Computed values

We ran r2SCAN+rVV10 on a free-standing (010) film of 6 cation layers cut from brookite (Pbca) TiO2 (indexed on a 9.2 × 5.4 × 5.1 Å cell, with 2 H2O taken up on each face per 47 Å² cell) (remark: not checked against measurements) and found that its cation layer 1 effective coordination number (layers numbered from the surface, mean of top and bottom) is 5.0, its cation layer 2 effective coordination number (layers numbered from the surface, mean of top and bottom) is 5.6 and its cation layer 3 effective coordination number (layers numbered from the surface, mean of top and bottom) is 5.7.